{"compound": "Mn3Ag2Cu", "space_group": "P3m1", "method": "PET-OMat-S (machine-learned potential)", "VRH shear modulus G [GPa]": 36.13, "Hill Young's modulus E_H [GPa]": 94.81, "C11 [GPa]": 129.2, "C12 [GPa]": 52.90, "C13 [GPa]": 58.02, "C33 [GPa]": 167.7}